Computed values

* N vacancy with added 2 F near the interface of Si3N4 on Si(001), 0.1 Å into the Si from interface 1: DFT-r2SCAN (remark: one site in one model; not checked against measurements) binding energy (positive if bound) relative to 2 separate atoms of interstitial F 4.5 Å into the amorphous Si3N4 (Fermi level at the VBM of Si) 5.42 eV, binding energy (positive if bound) relative to 2 separate atoms of interstitial F 4.5 Å into the amorphous Si3N4 (Fermi level at mid-gap of Si) 4.38 eV, binding energy (positive if bound) relative to 2 separate atoms of interstitial F 4.5 Å into the amorphous Si3N4 (Fermi level at the CBM of Si) 3.39 eV
* the reaction star-C4* → CCC* + C* on Al/Sc-terminated Al3Sc(111), star-C4: three bare carbon atoms around a fourth: harmonic transition-state theory on rev-vdW-DF2 (remark: this method missed its lab check on barriers; an adsorbed atom has sunk below the surface) log10 of the reverse rate constant in s⁻¹ at 300 °C, per site at unit coverages -7.7
* gaseous Ni(SiH2Cl)(tmeda)Cl, tmeda: tetramethylethylenediamine: PW6B95-D3(BJ)//ωB97X-D3(BJ) E(triplet) − E(singlet) 15.7 kJ/mol
* α-cristobalite SiO₂(101) with single silanols (one OH per surface Si) at 4.9 per nm², reaction O-HfBr3* + H2O → O-HfBr2(OH)* + HBr (co-reactant's ligand exchange; following O-H* + HfBr4 → O-HfBr3* + HBr; the grafted Hf is bonded to one O and one OH of the surface), 1.63 nm² cell: rev-vdW-DF2//r2SCAN+rVV10 (remark: r2SCAN+rVV10 missed its lab check on barriers) activation energy with respect to the adsorbed reactant 0.95 eV, apparent barrier referenced to separated reactants 0.04 eV, barrier for the back reaction of the adsorbed products 0.02 eV, Ea,overall incl. desorption (largest energy increase from any state to a later one) 1.10 eV